{"compound": "MnRh3Sb4", "space_group": "Pm", "method": "r²SCAN+rVV10", "V/N [Å^3/atom]": 19.3}
{"compound": "BiSnGeO5", "space_group": "P1", "method": "r²SCAN+rVV10", "formation energy from the elements [eV/atom]": -1.68}
{"compound": "Fe2O(PO4)", "space_group": "C2/c", "method": "r²SCAN+U", "largest altermagnetic band splitting [eV]": 0.55, "avg. altermagnetic splitting ΔE_avg [eV]": 0.192, "stabilization energy of the best altermagnetic state over the best non-altermagnetic state [meV per magnetic atom]": 27.6}
{"compound": "Ni2AlZr2N5", "space_group": "Pm", "method": "DFT (r2SCAN)", "volumetric mass density [g cm⁻³]": 5.01, "energy above the convex hull of competing phases [meV atom⁻¹]": 118, "cohesion energy [eV/atom]": 5.88, "DOS at EF [per eV per atom]": 0.27}
{"compound": "MgSe3", "space_group": "P-1", "system": "spin-unpolarized", "method": "r²SCAN+rVV10", "volumetric mass density [g cm⁻³]": 4.57, "cohesion energy [eV/atom]": 3.11}
{"compound": "Zn2Sn2O5", "space_group": "Cmcm", "system": "spin-unpolarized", "method": "r²SCAN+U+rVV10", "volumetric mass density [g cm⁻³]": 6.44}
{"compound": "GaZr3N5", "space_group": "C2/m", "method": "DFT (r2SCAN)", "volumetric mass density [g cm⁻³]": 5.87, "energy above the convex hull of competing phases [meV atom⁻¹]": 48, "cohesion energy [eV/atom]": 6.38}
{"compound": "Cu2Ga5O2N", "space_group": "P21/c", "method": "DFT (r2SCAN)", "net magnetization [μB per atom]": 0.00}
{"compound": "HfMnSiH", "space_group": "P4/nmm", "method": "DFT (r2SCAN)", "modulus of rigidity [GPa]": 101, "E-modulus [GPa]": 252}
{"compound": "TiCu3P2", "space_group": "P4/nmm", "method": "r²SCAN+rVV10", "net magnetization [μB per atom]": 0.00}
{"compound": "TiTa3C", "space_group": "P4/nmm", "method": "DFT (r2SCAN)", "V/N [Å^3/atom]": 15.2}
{"compound": "cobalt(II) orthosilicate", "space_group": "I-42d", "method": "hybrid DFT (HSE06)", "formation energy from the elements [eV/atom]": -2.13, "experiment": "Co2SiO4 (olivine, Pnma): formation enthalpy = -1412 kJ/mol (298.15 K)"}